Ni at the Pd position in TaPd₂ (space group No. 71) (1 out of 18) was studied in r2SCAN meta-GGA, where its ΔE_sub equals 0.52 eV.
Ag substituting for Mg in MgCd2HgTe4 (space group Pm) (1 in 4) was studied in optB88-vdW (remark: doubtful: it includes the strain energy of another functional's geometry), where its ΔE_sub equals 2.26 eV.
Within HSE06 hybrid DFT, As at the Se position (site 1 of 5) in TaW₃Se₅Te₃ (space group No. 156) (1 out of 15) (remark: doubtful: it includes the strain energy of another functional's geometry) is found to have a ΔE_sub of 1.57 eV.
Bi at the Sc position (14-fold site) in Sc₃GeN (space group No. 63) (1 out of 18) was studied in DFT (PBEsol), where its ΔE_sub equals 2.86 eV.
Within PBEsol+D3, Cd substituting for Al (site 2 of 7) in Al7P3As4 (space group R3m) (1 in 21) (remark: doubtful: it includes the strain energy of another functional's geometry) is found to have a ΔE_sub of 1.57 eV.
N at the C position (next to 6 Ti) in Ti₃TaC₂As₂ (space group No. 156) (1 out of 8) was studied in r2SCAN meta-GGA, where its ΔE_sub equals -1.78 eV.
Within DFT (PBEsol), Bi at the Mg position in MgPbSe₂ (space group No. 160) (1 out of 7) is found to have a ΔE_sub of 2.25 eV.
Ga at the In position (8-fold site) in Ca₃Zn₈In₃ (space group No. 12) (1 out of 6) was studied in DFT-LDA (remark: doubtful: it includes the strain energy of another functional's geometry), where its ΔE_sub equals -0.05 eV.
Sb substituting for Ge in MgYGe (space group I4/mmm) (1 in 10) was studied in HSE06 hybrid DFT, where its ΔE_sub equals -0.61 eV.
Within AM05, Ge at the Al position in AgAl (space group No. 227) (1 out of 16) (remark: doubtful: it includes the strain energy of another functional's geometry) is found to have a ΔE_sub of 0.30 eV.
Within r²SCAN+rVV10+SOC, Pb at the Al position (site 2 of 3) in TiCu₆Al₆ (space group No. 12) (1 out of 12) (remark: doubtful: it includes the strain energy of another functional's geometry) is found to have a ΔE_sub of 1.98 eV.
Within r2SCAN meta-GGA, Ge substituting for Sn in CdSnO3 (space group Pnma) (1 in 8) is found to have a ΔE_sub of 0.59 eV.
Within BEEF-vdW, La at the Ta position in 2Ha-TaSe₂ (1 out of 8) is found to have a ΔE_sub of -0.05 eV.
Within HSE06 hybrid DFT, Au at the Pd position (4-fold site) in Y₂Pd₃AgAl₄ (space group No. 21) (1 out of 9) (remark: doubtful: it includes the strain energy of another functional's geometry) is found to have a ΔE_sub of 0.55 eV.
Sb at the Cu position in CaCu₂O₃ (space group No. 59) (1 out of 16) was studied in SOGGA (remark: doubtful: it includes the strain energy of another functional's geometry), where its ΔE_sub equals -0.54 eV.
Within HSE06 hybrid DFT, Cd at the Ni position in BaNiO₃ (space group No. 186) (1 out of 6) is found to have a ΔE_sub of 4.14 eV.